Calculated properties

r2SCAN gives Nb2Ni9Au [P4/mmm] an interband ε2 (3 eV) of 20 and an interband ε2 (5 eV) of 7.2.
r2SCAN gives NbFe9Al2 [P4/mmm] an interband ε2 (3 eV) of 17 and an interband ε2 (5 eV) of 7.4.
r2SCAN gives HoNiSb2 [P4/nmm] an interband ε2 (0.5 eV) of 99, an interband ε2 (0.75 eV) of 54, an interband ε2 (1 eV) of 30, an interband ε2 (1.25 eV) of 23, an interband ε2 (1.5 eV) of 14 and an interband ε2 (2 eV) of 8.4.
r2SCAN gives LaNiRhGaAs [P4/nmm] an interband ε2 (3 eV) of 9.2 and an interband ε2 (5 eV) of 7.8.
r2SCAN predicts that Ni2PdP [Cmcm] has an interband ε2 (0.5 eV) of 40, an interband ε2 (0.75 eV) of 45, an interband ε2 (1 eV) of 35, an interband ε2 (1.25 eV) of 28, an interband ε2 (1.5 eV) of 28 and an interband ε2 (2 eV) of 16.
r2SCAN predicts that Hf3Cu2Zn9 [Immm] has an interband ε2 (3 eV) of 11 and an interband ε2 (5 eV) of 11.
r2SCAN gives LaCuZn3 [P6_3/mmc] an interband ε2 (3 eV) of 8.5 and an interband ε2 (5 eV) of 6.9.
r2SCAN predicts that YRu2B2 [Fddd] has an interband ε2 (0.5 eV) of 34, an interband ε2 (0.75 eV) of 23, an interband ε2 (1 eV) of 20, an interband ε2 (1.25 eV) of 23, an interband ε2 (1.5 eV) of 23 and an interband ε2 (2 eV) of 21.
r2SCAN predicts that LaPd4GaAl2 [R-3m] has an interband ε2 (3 eV) of 6.5 and an interband ε2 (5 eV) of 6.6.
r2SCAN predicts that NbFe2Ni [P4/mmm] has an interband ε2 (3 eV) of 29 and an interband ε2 (5 eV) of 9.6.
r2SCAN gives RbMo3Se3 [P6_3/m] an interband ε2 (3 eV) of 13 and an interband ε2 (5 eV) of 9.7.
r2SCAN predicts that Mg2Rh4Zn3 [C2/m] has an interband ε2 (0.5 eV) of 65, an interband ε2 (0.75 eV) of 58, an interband ε2 (1 eV) of 41, an interband ε2 (1.25 eV) of 36, an interband ε2 (1.5 eV) of 30 and an interband ε2 (2 eV) of 17.
r2SCAN gives Co5Ni [P-62m] an interband ε2 (0.5 eV) of 41, an interband ε2 (0.75 eV) of 26, an interband ε2 (1 eV) of 25, an interband ε2 (1.25 eV) of 34, an interband ε2 (1.5 eV) of 42 and an interband ε2 (2 eV) of 36.
r2SCAN predicts that Pd6CuSe2 [Fmmm] has an interband ε2 (3 eV) of 11 and an interband ε2 (5 eV) of 5.9.
r2SCAN predicts that Rh4AgZn5 [P4/mmm] has an interband ε2 (0.5 eV) of 44, an interband ε2 (0.75 eV) of 27, an interband ε2 (1 eV) of 23, an interband ε2 (1.25 eV) of 19, an interband ε2 (1.5 eV) of 17 and an interband ε2 (2 eV) of 17.
r2SCAN gives Ti3Nb2Si4 [P2_1/c] an interband ε2 (3 eV) of 14 and an interband ε2 (5 eV) of 9.9.